Compound & Symmetry & System & Theory & Remark & Result \\
\hline
HfZr3N4 & R-3m & neutral Zr-on-Hf antisite, 32-atom cell & GGA-PBEsol & - & mean radial displacement of the defect's first coordination shell (positive outward) 0.031 angstrom; displacement d_max of the most displaced host atom 0.031 angstrom \\
GeSiO4 & P21 & neutral Si vacancy, 24-atom cell, from the pure elements & SevenNet-l3i5 (machine-learned potential) & - & formation enthalpy 15.25 eV \\
TaN & P-62m & (10-10) surface, 16.4 Å film & GGA-PBEsol & - & electronic DOS in a window of about ±0.2 eV centered on the Fermi energy 0.235 states/eV per atom \\
Mo3WNb2 & Cmm2, orthorhombic & (0 1 0) surface, 9.0 Å film & GGA-PBEsol & - & electronic DOS in a window of about ±0.2 eV centered on the Fermi energy 0.799 states/eV per atom \\
NbMo2 & P-3m1 & - & r²SCAN & - & electronic DOS in a window of about ±0.4 eV centered on the Fermi energy 0.538 states/eV per atom \\
NbTiP2 & Imm2, orthorhombic & (1 0 0) surface, 9.9 Å film & GGA-PBEsol & - & electronic DOS in a window of about ±0.2 eV centered on the Fermi energy 0.833 states/eV per atom \\
Ni3C & R-3c, rhombohedral & (10-10) surface, 3.9 Å film & LDA & - & electronic DOS in a window of about ±0.2 eV centered on the Fermi energy 1.083 states/eV per atom \\
SnMn3 & P6_3/mmc, hexagonal & - & GGA-PBE & doubtful: it includes the strain energy of another functional's geometry & E_f 0.14 eV per atom \\
orthorhombic PtSi & Pnma, orthorhombic & - & GGA-PBE & - & electronic DOS in a window of about ±0.4 eV centered on the Fermi energy 0.253 states/eV per atom \\
FePd2Ni4 & C2/m & - & r²SCAN & - & electronic DOS in a window of about ±0.2 eV centered on the Fermi energy 1.024 states/eV per atom; electron spin polarization in an energy window around E_F -73.74 %; max. atomic spin moment m_s 3.184 μB \\
Al3Mg & Cmmm, orthorhombic & - & GGA-PBEsol & doubtful: the k-mesh, or the interpolation on it, may be too coarse & electronic DOS in a window of about ±0.4 eV centered on the Fermi energy 0.353 states/eV per atom \\
ZrHfSi2 & P2_1/m, monoclinic & - & GGA-PBE & - & shortest nearest-neighbor distance 2.472 angstrom \\
Zr2Hf3N5 & R-3m, rhombohedral & - & MACE-MPA-0 (machine-learned potential) & - & G_Hill 130.5 GPa; Young's modulus (Voigt–Reuss–Hill average) 335.9 GPa; elastic modulus C11 434.8 GPa; elastic modulus C12 171.9 GPa; elastic modulus C13 191.4 GPa; elastic modulus C33 392.7 GPa \\
H2CrO2 & Cmc2_1, orthorhombic & - & vdW-DF-cx & not the ground state & net magnetization 0.80 Bohr magnetons per atom \\
NiFe7 & Cmmm, orthorhombic & - & GGA-PBEsol & - & unit-cell parameter a 5.600 angstrom; unit-cell parameter b 7.939 angstrom; unit-cell parameter c 3.964 angstrom \\
Ge3Si3N8 & R3, rhombohedral & neutral nitrogen monovacancy (next to 1 Ge and 2 Si), 28-atom cell & RPBE & - & net spin magnetisation per cell 1 μB; max. atomic spin moment m_s 0.427 μB \\
Sn2TiZrBa4O12 & I4/mmm, tetragonal & - & SCAN & doubtful & direction-averaged hole mass m_h (harmonic mean) 1.460 m₀ \\
LiAgCl2 & R-3m, rhombohedral & (10-10) surface, 7.5 Å film & GGA-PBE & doubtful: it includes the strain energy of another functional's geometry & surface formation energy 0.29 J/m2 \\
half-Heusler MgCuBi & F-43m & neutral Mg vacancy, 24-atom cell & GGA-PBE & - & electronic DOS in a window of about ±0.4 eV centered on the Fermi energy 0.221 states/eV per atom \\
Fe3Th & R-3m, rhombohedral & - & r²SCAN & - & calculated band gap 0.00 eV \\
TiO2 & - & thin (100)-oriented layer, about 14 Å thick & LDA & - & conduction band minimum below the vacuum level 5.71 eV \\
AlBNP & P3m1, trigonal & neutral boron-on-phosphorus antisite defect, 36-atom cell & PBE0 & - & calculated energy of the lowest unoccupied state relative to the highest occupied state 1.020 eV \\
K4Na2Al2AsP3 & Cm & - & GGA-PBEsol & doubtful: it includes the strain energy of another functional's geometry & E_f -0.55 eV per atom \\
LaBa2SbO6 & C2/m, monoclinic & (0 1 0) surface, 6.1 Å film & rev-vdW-DF2 & - & calculated band gap 1.59 eV \\